DFT results

interstitial H near the interface of SiO2 on the polar faces of Al0.25Ga0.75N, 3.6 Å into the amorphous SiO2 from interface 1, the metal face, (0001), of Al0.25Ga0.75N against SiO2, bonded to 1 O at charge +1, bonded to 1 Si at charge -1, Fermi level at the VBM of Al0.25Ga0.75N, against H2 molecules | r²SCAN (remark: one site in one model; the defect moves or rebonds away from this site; not converged with the cell's size; not checked against measurements) | formation energy (q = 0): 2.10 eV | formation energy (q = -1): 2.96 eV
cyclo[CCCCHCHCH]* on Si/Ti-terminated Ti5Si3(0001) | optB88-vdW//rev-vdW-DF2 (remark: the same calculation in rev-vdW-DF2 missed its lab check; the program warned about an electronic state) | E_f (vs. CH4(g), H2(g)): 5.45 eV
SiH2CH3 adsorbed on Si-terminated PtSi(011) (axes b < a < c) precovered with 6.3 Cl per nm², 1.58 nm² cell | optB88-vdW//rev-vdW-DF2 (remark: the same calculation in rev-vdW-DF2 missed its lab check on clean surfaces; the surface itself rearranges) | reaction energy to form it from the gases CH4, SiH4 and H2: -0.01 eV | coverage-induced change in adsorption energy from the clean surface (positive if weaker): 0.79 eV
SiH3SiHSiH3 adsorbed on Ni/Si-terminated NiSi(010) (axes b < a < c) | RPBE//rev-vdW-DF2 (remark: the same calculation in rev-vdW-DF2 missed its lab check; the surface itself rearranges; an adsorbate has partly split; some starts fell apart, so it may be short-lived) | E_f (vs. SiH4(g), H2(g)): -0.77 eV
CH2OH on the (111) surface of rhodium precovered with 11.9 oxygen atoms per nm², supercell area of 1.01 nm² | RPBE//rev-vdW-DF2 (remark: the same calculation in rev-vdW-DF2 missed its lab check on clean surfaces; the layer rearranges into a higher form than its reference, and a lower one may exist) | reaction energy to form it from the gases CH4, H2O and H2: 2.15 eV | coverage-induced change in adsorption energy from the clean surface (positive if weaker): 0.40 eV
O_i in low-density a-InGaZnO4 (ρ = 5.53 g/cm³), site hosting a peroxo group at defect charge 0, one O neighboring Zn at 1.96 Å and In at 2.13 Å, its partner three In at 2.18, 2.24 and 2.33 Å, Fermi level at the bottom of the conduction band, with respect to 1/2 O2 | HISS (remark: a learned potential made the glass; not checked against measurements, and a related check on crystals missed; one site in one model; includes a lasting rearrangement of the glass) | defect formation energy, q = -2: -2.19 eV
Zr(C2H5)I3 adsorbed on Al-terminated D023-ZrAl3(110) | rev-vdW-DF2 (remark: this method missed its lab check) | formation energy w.r.t. Zr(s) + CH4(g) + HI(g) + H2(g): -5.10 eV
F on O's site in amorphous Ga-Zn oxide (Ga:Zn = 5:1), at an O site originally bonded to Ga at 1.84 Å, Ga at 1.86 Å, Zn at 2.03 Å, Fermi level at the conduction band minimum, against ½F2 and ½O2 | HISS (remark: a learned potential made the glass; not checked against measurements; one site in one model; it settled at another place or with other bonds) | defect formation energy, q = +1: 0.57 eV
CH2OH adsorbed on the (0001) surface of Ru precovered with 1.9 chd per nm², 1.59 nm² cell, chd: 1,3-cyclohexadiene | rev-vdW-DF2 (remark: this method missed its lab check on clean surfaces) | reaction energy to form it from the gases CH4, H2O and H2: 0.95 eV
NH2NH(ads) on Mo(321) with an initial acetylacetonate coverage of 1.8 per nm², 1.67 nm² cell, acac: acetylacetonate | RPBE//rev-vdW-DF2 (remark: the same calculation in rev-vdW-DF2 missed its lab check on clean surfaces; the layer has a lower arrangement that the search missed) | E_f (vs. NH3(g), H2(g)): 0.87 eV
interstitial oxygen near the interface between SiO2 and Si(111), EF at the VBM of Si, vs. O2 molecules, 0.5 Å into the Si from interface 2, bonded to 2 Si (charge 0) and 2 Si (charge -2) | r²SCAN (remark: one site in one model; its depth differs with its charge; not checked against measurements) | formation energy (q = -2): 1.24 eV
SiH3 adsorbate on tetragonal MoSi2(112) (Si termination) precovered with CH3 at 6.5 nm⁻², supercell area of 1.24 nm² | rev-vdW-DF2 (remark: this method missed its lab check on clean surfaces; the surface itself rearranges; the layer has a lower arrangement that the search missed; may include a further rebuilding of the surface) | E_f (vs. SiH4(g), H2(g)): -0.36 eV | coverage-induced change in adsorption energy from the clean surface (positive if weaker): 0.43 eV
substitutional Zn on an Hf site near the amorphous HfO2/amorphous InGa3Zn2O8 interface, 0.1 Å into the amorphous InGa3Zn2O8 from interface 1, at a site bonded to 6 O, Fermi level at the VBM of amorphous InGa3Zn2O8, against hcp Zn and hcp Hf | r²SCAN (remark: one site in one model; includes a wider rearrangement of the stack; not converged with the cell's size; not checked against measurements) | formation energy (q = 0): 8.95 eV | formation energy (q = -1): 9.58 eV
substitutional N on an O site near the amorphous SiO2/amorphous InGaZnO4 interface, 1.3 Å into the amorphous InGaZnO4 from interface 1, at a site bonded to 1 Ga + 2 In, Fermi level at the VBM of amorphous InGaZnO4, against N2 molecules and O2 molecules | HSE (remark: one site in one model; not converged with the cell's size; not checked against measurements) | formation energy (q = +1): 3.30 eV
Si vacancy near the interface of nitridated SiO2 with the polar faces of 4H-SiC, 3.2 Å into the 4H-SiC from interface 1, the Si face, (0001), of 4H-SiC against nitrided SiO2, at a site bonded to 4 C, Fermi level at the VBM of 4H-SiC, against Si | HSE (remark: one site in one model; the defect moves or rebonds away from this site; a broken-symmetry spin state; not checked against measurements) | formation energy (q = 0): 6.81 eV
CC(C)O adsorbed on Ir(100) | rev-vdW-DF2 (remark: this method missed its lab check) | reaction energy to form it from the gases CH4, H2O and H2: 4.51 eV
interstitial O in amorphous In-Ga-Zn oxide (In:Ga:Zn = 1:3:2), at a site where it rests at charge 0 as a peroxide ion, with O bonded to Ga at 1.88 Å, Zn at 2.05 Å, and O bonded to Zn at 2.13 Å, In at 2.21 Å, Fermi level at the conduction band minimum, against ½O2 | HSE (remark: a learned potential made the glass; not checked against measurements, and a related check on crystals missed; a single hole may be bound too weakly; one site in one model) | defect formation energy, q = -1: 0.22 eV
CCC/RuAl(110) with mixed Al/Ru termination | r2SCAN+rVV10//rev-vdW-DF2 (remark: the same calculation in rev-vdW-DF2 missed its lab check; the slab's lower magnetic state isn't used) | E_f (vs. CH4(g), H2(g)): 5.09 eV
atomic Ti adsorbed on Al-terminated γ-TiAl(110) precovered with 15.3 Al per nm², 1.37 nm² cell | rev-vdW-DF2 (remark: this method missed its lab check on clean surfaces) | E_f vs. bulk Ti: 0.71 eV | coverage-induced change in adsorption energy from the clean surface (positive if weaker): 0.13 eV
oxygen interstitial defect in amorphous In-Ga-Zn oxide of metal composition In:Ga:Zn = 2:1:2, site hosting a peroxide anion at net defect charge 0, cation–O distances 1.88 Å (Ga) and 2.24 Å (In) for one atom, 2.19 and 2.24 Å (both In) for the other, electron chemical potential at the CBM, ½O2 reference state | HSE (remark: a learned potential made the glass; not checked against measurements, and a related check on crystals missed; one site in one model; includes a lasting rearrangement of the glass) | defect formation energy, q = -2: -0.66 eV
SiH3SiHSiH3 on Si-terminated Mo5Si3(110) | optB88-vdW//rev-vdW-DF2 (remark: the same calculation in rev-vdW-DF2 missed its lab check) | E_f (vs. SiH4(g), H2(g)): -1.32 eV
AlH2Cp adsorbed on Al/Cu-terminated η2-CuAl(001) (axes b < c < a) | RPBE//rev-vdW-DF2 (remark: the same calculation in rev-vdW-DF2 missed its lab check) | formation energy (against AlH2Cp(g)): -1.30 eV | reaction energy of formation from solid aluminum, gaseous CH4 and gaseous H2: 5.86 eV
extra O atom at an interstitial site near the amorphous HfO2/amorphous In2O3 interface, 0.0 Å into the amorphous HfO2 from interface 1, bonded to 1 Hf + 2 O at charge +2, bonded to 2 Hf + 1 In at charge -2, Fermi level at the VBM of amorphous In2O3, against O2 molecules | HISS (remark: one site in one model; not converged with the cell's size; not checked against measurements) | formation energy (q = +2): -2.18 eV | formation energy (q = -1): 3.51 eV
near-interfacial V_O in an amorphous Y2O3/SiO2 bilayer, both layers amorphous, a-Y2O3, 1.3 Å from interface 1, 4-Y-bonded site, EF at a-Y2O3 VBM, chemical potential from the O2 molecule | r²SCAN (remark: one site in one model; not converged with the cell's size; a lower structure may be missing; not checked against measurements) | formation energy (q = +2): 0.41 eV
extra Zn atom at an interstitial site near the amorphous Al2O3/amorphous InGaZn4O7 interface, 5.5 Å into the amorphous Al2O3 from interface 1, bonded to 4 O at charge +2, Fermi level at the VBM of amorphous InGaZn4O7, against hcp Zn | r²SCAN (remark: one site in one model; includes a wider rearrangement of the stack; the defect moves or rebonds away from this site; not converged with the cell's size; not checked against measurements) | formation energy (q = +2): -3.21 eV
P* on Al-terminated Ni2Al3(10-11) (* = surface-bound atom) | r2SCAN+rVV10//rev-vdW-DF2 (remark: the same calculation in rev-vdW-DF2 missed its lab check) | E_f (vs. PH3(g), H2(g)): -2.25 eV
Cu(hfac) adsorbed on Al/Cu-terminated θ-CuAl2(101), hfac: hexafluoroacetylacetonate | rev-vdW-DF2 (remark: this method missed its lab check) | ΔE_form, energy zero set by solid Cu and H2O, CH4, HF and H2 gases: 7.63 eV
As_Ga point defect near the Al2O3/As-terminated GaAs(001) heterointerface, 2.5 Å into the GaAs from interface 2, the lower As-terminated (001) face of GaAs against Al2O3, at a site bonded to 4 As, Fermi level at the VBM of GaAs, against grey As and α-Ga | HSE (remark: one site in one model; a hybrid's energy for a metal is a doubtful reference; not checked against measurements) | formation energy (q = +2): 1.42 eV | formation energy (q = +1): 1.54 eV | formation energy (q = 0): 1.66 eV
fluorine incorporated in place of oxygen in an amorphous Ga-Zn-O network (Ga-to-Zn ratio of 1 to 1), in place of an O atom that was bonded to Ga at 1.84 and 1.89 Å and Zn at 1.91 Å, Fermi level at the bottom of the conduction band, with 1/2 F2 and 1/2 O2 as references | HSE (remark: a learned potential made the glass; not checked against measurements; one site in one model; includes a lasting rearrangement of the glass) | defect formation energy, q = +1: -0.08 eV
a Ge vacancy near the interface of GeO2 on Ge(001), 7.9 Å into the Ge from interface 1, at a site bonded to 4 Ge, Fermi level at the VBM of Ge, against Ge | r²SCAN (remark: one site in one model; not checked against measurements) | formation energy (q = 0): 2.87 eV
extra In atom at an interstitial site near the amorphous Al2O3/amorphous InGa3Zn2O8 interface, 1.0 Å into the amorphous Al2O3 from interface 1, bonded to 4 O at charge +3, Fermi level at the VBM of amorphous InGa3Zn2O8, against tetragonal In | HSE (remark: one site in one model; includes a wider rearrangement of the stack; the defect moves or rebonds away from this site; not converged with the cell's size; an unsure charge correction; a hybrid's energy for a metal is a doubtful reference; not checked against measurements) | formation energy (q = +3): -10.08 eV
Ge vacancy near the interface of a HfO2/SiO2 bilayer on Si0.75Ge0.25(001) strained to match Si, 4.5 Å into the Si0.75Ge0.25 from interface 4, the lower (001) face of Si0.75Ge0.25 against SiO2, at a site bonded to 1 Ge + 3 Si, Fermi level at the VBM of Si0.75Ge0.25, against Ge | HISS (remark: one site in one model; a nearby site is lower; a lower state of another sort isn't counted; not converged with the cell's size; not checked against measurements) | formation energy (q = +1): 3.99 eV | formation energy (q = -1): 5.02 eV | formation energy (q = -2): 5.93 eV